First-principles data

Compound & Symmetry & System & Theory & Remark & Result \\
\hline
Ni3P & I-4 & r2SCAN structure & r2SCAN meta-GGA & - & a-axis ρ₀λ figure of merit in the constant-mean-free-path approximation 24.3 ×10⁻¹⁶ Ω m²; resistivity–mean free path product for transport along c, constant-λ approximation 10.2 ×10⁻¹⁶ Ω m²; resistivity × mean free path (constant MFP, based on direction-averaged conductivity) 16.7 ×10⁻¹⁶ Ω m² \\
GaCu2Ca2 & No. 71 & r2SCAN structure, axes a < b < c & DFT (PBEsol) & - & a-axis ρ₀λ figure of merit in the constant-mean-free-path approximation 10.5 ×10⁻¹⁶ Ω m²; resistivity–mean free path product for transport along b, constant-λ approximation 15.4 ×10⁻¹⁶ Ω m²; resistivity–mean free path product for transport along c, constant-λ approximation 29.6 ×10⁻¹⁶ Ω m²; resistivity × mean free path (constant MFP, based on direction-averaged conductivity) 15.5 ×10⁻¹⁶ Ω m² \\
SnPtY & No. 62 & r2SCAN structure, axes b < a < c & LAK & - & a-axis ρ₀λ figure of merit in the constant-mean-free-path approximation 26.0 ×10⁻¹⁶ Ω m²; resistivity–mean free path product for transport along b, constant-λ approximation 12.4 ×10⁻¹⁶ Ω m²; resistivity–mean free path product for transport along c, constant-λ approximation 25.0 ×10⁻¹⁶ Ω m²; resistivity × mean free path (constant MFP, based on direction-averaged conductivity) 18.9 ×10⁻¹⁶ Ω m² \\
Al2BaSi2 & No. 62 & r2SCAN structure, axes b < a < c & HSE06 hybrid DFT & its Fermi surface is small, so slight doping could change this greatly & a-axis ρ₀λ figure of merit in the constant-mean-free-path approximation 360 ×10⁻¹⁶ Ω m²; resistivity–mean free path product for transport along b, constant-λ approximation 173 ×10⁻¹⁶ Ω m²; resistivity–mean free path product for transport along c, constant-λ approximation 725 ×10⁻¹⁶ Ω m²; resistivity × mean free path (constant MFP, based on direction-averaged conductivity) 302 ×10⁻¹⁶ Ω m² \\